First-principles data

low-density a-InGaZnO$_{4}$ model with ρ = 4.75 g·cm⁻³, In atom (neighbours O at 2.04, 2.05, 2.12, 2.22 and 2.30 Å; nearest metal Ga at 2.89 Å; 3.99 Å from the defect) at an O vacancy holding one H (charge 0; as H on metal; the missing O was bonded to 2 In and 1 Ga; nearest metals Ga at 1.8 Å, In at 2.0 Å, In at 3.0 Å, Zn at 3.1 Å and In at 3.8 Å) by LAK on r²SCAN geometries (remark: a learned potential made the glass; this form is never the stable one in HSE06) -> net s spin on the atom (in its PAW sphere) -0.001 electrons, net p spin on the atom (in its PAW sphere) -0.001 electrons, net d spin on the atom (in its PAW sphere) 0.000 electrons